Computed values

rev-vdW-DF2 run on Ge2As2Te5 (P-3m1), +1.5% uniaxial strain along [0001], other dimensions held finished: calculated band gap = 0.3 eV